Formula & Symmetry & System & Theory & Remark & Result \\
\hline
amorphous Ga-Zn mixed oxide with a molar Ga-to-Zn ratio of 1:1 & - & H atom (neighbours Ga at 1.69 Å (which has 3 O), Zn at 1.83 Å (4 O); nearest O at 2.60 and 2.81 Å) at an O vacancy holding one H (charge 0; as H on metal; the missing O was bonded to 1 Ga and 2 Zn; nearest metals Ga at 1.7 Å, Zn at 2.0 Å, Zn at 2.1 Å, Ga at 2.9 Å and Zn at 3.3 Å) & LAK on r²SCAN geometries & not checked against measurements; a learned potential made the glass; it may ionize in a larger cell; this form is never the stable one in HSE06 & isotropic part of the ¹H hyperfine tensor 110 MHz; A$_{min}$(¹H) (hyperfine principal value of smallest magnitude) 108 MHz; second-strongest principal hyperfine coupling to the hydrogen-1 nucleus 108 MHz; principal value of A(¹H) with the largest magnitude 115 MHz \\
TaSi2 & P6222 & Cd migration by the vacancy mechanism, on Si's site, paired with a vacancy of Si & PBEsol on r²SCAN geometries & the same calculation in r2SCAN missed its lab check & activation energy for diffusion with a frozen-in vacancy concentration 0.82 eV \\
4H-SiC & - & vanadium incorporated on the Si sublattice complexed with the H interstitial, 4H polytype, charge 0, spin 1, on the quasi-cubic site of Si, about Cs symmetry, nucleus: H with 1 C at 1.11 Å and 1 V at 1.74 Å, part of the defect, 1.74 Å from the atom with the most spin & r²SCAN on HSE06 geometries & - & isotropic component of the ¹H hyperfine tensor -1.36 MHz; ¹H dipolar hyperfine coupling T (A∥ = a$_{iso}$ + 2T) 14.4 MHz; net spin within the atom's Voronoi cell 0.087 electrons \\
an SnS-type monolayer of SiTe & - & relaxed from a polar start & GGA-PBEsol & not checked against measurements; another form is lower than the polar one & a$_{armchair}$ 4.154 angstrom; lattice constant along the zigzag (ZZ) axis 4.066 angstrom; thickness between the outermost atomic planes 2.92 angstrom; cation off-centering along the armchair direction 0.225 angstrom \\
TiN(111)/o-Hf$_{0.5}$Zr$_{0.5}$O$_{2}$/TiN(111) capacitor with 5.6 excess O atoms/nm² & - & N atom (bonded to 3 Ti at 1.93 to 2.00 Å and 1 Hf at 2.08 Å; 2.3 Å from the defect's centre; 0.7 Å outside the electrode's outer plane that the polarization points towards) at interstitial F (1.6 Å into the electrode from the electrode's outer plane that the polarization points towards) in a stack & r²SCAN ΔSCF & atoms' shifts narrowly missed their lab check; one small model of the interface; the oxide has a head-to-head domain wall; includes a wider rearrangement of the stack; atoms move off their sites; the defect has rebonded away from its first site & Fermi-level-referenced N 1s binding energy (calibrated with one measured line) 396.01 eV; N 1s BE shift vs. the mean BE inside the defect-free electrode -0.96 eV \\
gaseous RuCl3Br & - & name: bromotrichlororuthenium & binary-encounter-Bethe (BEB) theory on G0W0 levels//ωB97X-D3(BJ) & not checked against measurements; a ground state's spin is unsure & electron collisional ionisation rate coefficient in a Maxwellian plasma with kT_e = 2 eV 4.7e-16 m³/s; electron collisional ionisation rate coefficient in a Maxwellian plasma with kT_e = 3 eV 4.2e-15 m³/s; electron collisional ionisation rate coefficient in a Maxwellian plasma with kT_e = 5 eV 2.8e-14 m³/s; electron collisional ionisation rate coefficient in a Maxwellian plasma with kT_e = 10 eV 1.4e-13 m³/s \\
B-Nb2O5 & C2/c & Y on Nb's site & r²SCAN with HSE06 band edges & less sure for a partly filled d or f shell; the host's gap is unsure; the carriers probably lie mostly on the host's atoms & (2−/0) defect level above the top of the valence band 1.47 eV; (2−/0) defect level below the bottom of the conduction band 2.59 eV \\
ionizing electron–SiH(NiPr$_{2}$) collision in the gas phase that yields the SiH cation, a neutral NiPr$_{2}$ fragment and 2 free electrons & - & - & CCSD(T)//ωB97X-D3(BJ) & not checked against measurements & thermodynamic energy threshold E$_{thr}$ at 0 K 11.98 eV \\
amorphous InGaZnO4 with 6.9 OH per nm² & - & N atom (bonded to 2 C and Hf; N-C 1.45 Å, N-Hf 2.01 Å; one of 2 alike) of intact adsorbed Hf(NEtMe)4, coverage 0.43 per nm² & PBEsol ΔSCF on r²SCAN+rVV10 geometries & not checked against measurements; one small patch, and a learned potential made the glass; the surface is metastable, as it has a lower form; at best metastable, as a reacted form is lower & change in N 1s binding energy from its value for N bonded to 2 C and one Hf in tetrakis(ethylmethylamido)hafnium(IV) vapour -0.27 eV \\
amorphous phase of In-Ga-Zn-O with 1:2:1 cation stoichiometry & - & Ga atom (bonded to 6 O at 1.90 to 2.29 Å), pristine structure from quench run 8 & LAK on r²SCAN geometries & such values missed their lab check; a learned potential made the glass & ⁷¹Ga quadrupole coupling constant (C_Q) 22.2 MHz \\
zinc-blende GaP & - & Nb incorporated on the Ga sublattice ($\mathrm{Nb_{Ga}}$), charge +1, spin 1/2, about D2d symmetry, nucleus: P with 4 Ga at 2.35 to 2.37 Å, 5.94 Å from the atom with the most spin, mean of 4 alike & HSE06 & the isotropic part lacks core polarization & weakest principal phosphorus-31 hyperfine coupling -0.67 MHz; intermediate-magnitude principal value of the ³¹P hyperfine tensor -0.68 MHz; ³¹P HFC A$_{zz}$ (principal value of largest magnitude) -2.75 MHz \\
a Si vacancy near the interface of nitrided SiO2 on Si0.75Ge0.25(110) strained to Si & - & 2.7 Å into the Si0.75Ge0.25 from interface 1, at a site bonded to 2 Ge + 2 Si & HSE06 & one site in one model; a nearby site is lower; a lower state of another sort isn't counted; the defect moves or rebonds away from this site; includes a wider rearrangement of the stack; its rebonding leaves an atom further out short of a bond; this method missed its lab check; includes rebonding & ε$_{vert}$(-1→0) − E$_{VBM}$(Si$_{0.75}$Ge$_{0.25}$) 0.35 eV; reorganization energy in the final charge state, q = -1 → 0 0.34 eV; configuration coordinate displacement ΔQ for the 0/-1 transition 13.7 amu^½ Å \\
Ni & Fm$\bar{3}$m & under [100] uniaxial tensile stress & GGA-PBEsol & past the first instability in PBEsol & E$_{strain}$ at tensile strain ε = 45% 785.1 meV per atom \\
Ti2AlN & P63/mmc & MAX-phase structure, in tension along [2-1-10], other stresses relaxed & r²SCAN & - & transverse strain along [0001] at 15% tensile strain -3.6 %; transverse strain along [0001] at 17.5% tensile strain -4.1 % \\
amorphous Ga-Zn oxide (Ga:Zn = 2:1) & - & Ga atom (bonded to 4 O; 3.96 Å from the defect) at interstitial H (charge -1; as H on metal; nearest metals Ga at 1.6 Å, Zn at 1.9 Å, Ga at 3.0 Å, Ga at 3.3 Å and Ga at 3.6 Å) & LAK on r²SCAN geometries & such values missed their lab check; a learned potential made the glass; usually not the lowest form at this charge; includes a lasting rearrangement of the glass & ⁷¹Ga quadrupole coupling constant (C_Q) 11.7 MHz \\
SiCl4 adsorbed on Si-terminated CoSi2(111) precovered with 3.4 (Cp) per nm² & - & 1.49 nm² cell & rev-vdW-DF2 & the search may have missed a lower arrangement of the layer & Bader charge on the adsorbate (net) -0.01 e; work function shift upon adsorption -0.04 eV; wavenumber of the stiffest harmonic adsorbate mode 592 cm⁻¹ \\
wurtzite GaN & P63mc & Mn on Ga's site next to interstitial F, charge 0, spin 3/2, about Cs symmetry, nucleus: Ga with 4 N at 1.95 to 2.05 Å and 1 F at 2.04 Å, 3.15 Å from the atom with the most spin, mean of 2 alike & r²SCAN on HSE06 geometries & - & ⁶⁹Ga quadrupole coupling constant 12.6 MHz; net spin within the atom's Voronoi cell 0.008 electrons \\
dissociation of adsorbed CH$_{3}$CH(CH$_{3}$)OH into adsorbed CH$_{3}$CH(CH$_{3}$)O and H on Ru(0001) with 1.3 preadsorbed ethylbenzene molecules per nm² & - & 1.59 nm² cell, PhEt: ethylbenzene & rev-vdW-DF2 & this method missed its lab check on clean surfaces' barriers & barrier height from the adsorbed reactant to the transition state 0.57 eV \\
amorphous phase of In-Ga-Zn-O with 1:3:6 cation stoichiometry & - & O atom (neighbours Zn at 1.92 Å (which has 4 O), Zn at 2.00 Å (5 O), In at 2.02 Å (4 O); 2.41 Å from the defect) at an O vacancy with one H 2.9 Å away (charge -1; as H on metal; the missing O was bonded to 1 Ga and 2 Zn; the metals nearest to the vacant site are Ga at 1.5 Å, Zn at 1.7 Å, Zn at 1.8 Å, Zn at 2.7 Å and Ga at 3.3 Å) & r²SCAN ΔSCF & not checked against measurements; a learned potential made the glass; metals trap two of the electrons, and in HSE06 such forms are almost never as stable as charge +1; without the cell's charged background, about 0.2 eV higher per unit of positive charge & XPS chemical shift ΔE$_{b}$ of the O 1s level relative to its mean in the defect-free film -0.67 eV \\
Ga vacancy plus 2 H near the interface of Al$_{2}$O$_{3}$ on GaN(0001) & - & 0.8 Å deep in GaN, interface 1, Ga-face (0001) GaN/Al$_{2}$O$_{3}$ & HISS & one site in one model; a metastable level in HSE06; a broken-symmetry spin state; the same calculation in HSE06 missed its lab check & +1/0 trap level above the GaN valence band edge 0.72 eV \\
MoSi$_{2}$ & I4/mmm & freestanding 1.19-nm-thick (101)-oriented thin film, 12 atomic planes, both sides ending in Si 0.99 Å above the adjacent Mo plane as cut, ordered Cl overlayer adsorbed on the upper side at 7.4 atoms nm⁻², current in the [010] direction at 300 K & RPBE on rescaled r²SCAN geometries & not checked against measurements; the adsorbed atoms are so close that they probably repel and overlap & ballistic Landauer conductance per width 4.29 G₀/nm; ballistic conductance per unit area 0.278 ×10¹⁵ S/m²; (G$_{bal}$/A)/(G$_{bal}$/A)_bulk 2.49; conductivity ratio σ/σ$_{bulk}$ assuming equal, constant relaxation times 1.78; ballistic conductance relative to the clean film along the same crystal direction 0.573 \\
polar Pca2₁ HfO$_{2}$ containing In on 6.25% of cation sites together with compensating O-site vacancies on 1.56% of O sites & - & ε = +2% (biaxial), (001) film, Hf$_{30}$In$_{2}$O$_{63}$ SQS supercell, uniform P reversal, oxygen moving across the cation planes via a Pbcm structure & r²SCAN+rVV10 & - & transition-state cell volume normalized per cation site 33.28 Å³; calculated band-gap energy (at the transition state) 3.68 eV \\
the gas-phase protolysis Ru(dmpd)2 + HI → Ru(dmpd)I + Hdmpd & - & Hdmpd: 2,4-dimethyl-1,3-pentadiene, dmpd: 2,4-dimethylpentadienyl & transition-state theory with Eckart tunneling on PBE0-D3(BJ)//ωB97X-D3(BJ) & the same calculation in ωB97M-V missed its lab check on rates & log10 of the bimolecular rate constant in cm³/(molecule·s) at 100 °C (high-pressure limit) -14.2; log10 of the bimolecular rate constant in cm³/(molecule·s) at 200 °C (high-pressure limit) -14.1; log10 of the bimolecular rate constant in cm³/(molecule·s) at 300 °C (high-pressure limit) -14.1; log10 of the bimolecular rate constant in cm³/(molecule·s) at 400 °C (high-pressure limit) -14.0 \\
Ge4SeS3 & P-1 & La on Ge's site, an ordered alloy, on the 2i site with 3 S neighbours at a mean 2.44 Å & HSE06 + a hydrogenic model with r²SCAN's band mass & less sure for a partly filled d or f shell; this method missed its lab check & (0/1+) defect level above the top of the valence band 1.61 eV; donor ionization energy (0/1+) 0.03 eV \\
β-Si$_{3}$N$_{4}$(0001) with 6.0 NH$_{2}$/nm² and 6.0 NH/nm² & - & band of the skeletal bend at C bonded to three C and N (mixed with the skeletal bend at Mo bonded to four N; rock of CH3 bonded to C; one mode per cell) at the reacting site after the step N-H* + Mo(NtBu)2(NMe2)2 → N-Mo(NtBu)2(NMe2)* + HNMe2, A$_{cell}$ = 1.5 nm² & rev-vdW-DF2 & such values missed their lab check in r2SCAN+rVV10; the product may have lower forms & harm. freq. 452 cm⁻¹ \\
an O vacancy holding one H in amorphous In-W oxide (In:W = 5:1) & - & charge +1, with H bonded to In at 1.79 Å, and 2.49 Å from the nearest O & r²SCAN & a learned potential made the glass; this method's wavenumbers just missed their lab check & highest hydrogen mode frequency, harmonic 1557 cm⁻¹; q$_{Bader}$(H) -0.43 e \\
zinc-blende ZnSe & F$\bar{4}$3m & Li incorporated on the Zn sublattice complexed with a missing Se atom ($\mathrm{Li_{Zn}}$–$\mathrm{v_{Se}}$), charge -1, atom: Se with 3 Zn at 2.41 Å and 1 Li at 2.47 Å, 2.5 Å from the defect & HSE06 ΔSCF on r²SCAN geometries & such values missed their lab check, which had only other elements & Se 3d XPS chemical shift relative to the defect-free host -0.70 eV \\
single P atom interacting with a perfect free-standing monolayer of 1H-MoS$_{2}$ & - & at its landing site & r²SCAN+rVV10 & within the noise & 3rd highest harmonic wavenumber of the guest with the sheet frozen 81 cm⁻¹ \\
AuAl$_{2}$ & Fm$\bar{3}$m & vacancy-assisted Ir migration, occupying the Al lattice site, associated with a missing Al atom & optB86b-vdW on r²SCAN geometries & not checked against measurements; activation energies built on it missed their lab check & activation energy for migration in three dimensions 1.78 eV; highest transition-state energy among the impurity hops, referenced to the ground-state impurity–vacancy complex 1.78 eV \\
rutile GeO2 & P42/mnm & N on O's site, net spin 1 μB at charge +2 and 0 μB at charge +1, in a metastable form at charge +2 & DD-r²SCAN & one charge is never the lowest (negative U) & (1+/2+) defect level above the top of the valence band 1.27 eV; (1+/2+) defect level below the bottom of the conduction band 3.73 eV \\
the reaction H2* → 2 H* on Rh(211) precovered with 7.5 O per nm² & - & 1.07 nm² cell & r²SCAN+rVV10//rev-vdW-DF2 & the same calculation in rev-vdW-DF2 missed its lab check on clean surfaces' barriers; the slab's lower magnetic state isn't used & barrier height from the adsorbed reactant to the transition state 0.01 eV; activation barrier for the back reaction starting from separately adsorbed products 0.38 eV; transition-state energy relative to that on the clean surface, both referenced to the gas phase 0.26 eV \\
substrate-free 1L-GaS with one adsorbed Pd atom & - & - & r²SCAN+rVV10 & not checked against measurements & E$_{f}$(q = 0), μ_Pd = μ(fcc Pd) 2.14 eV \\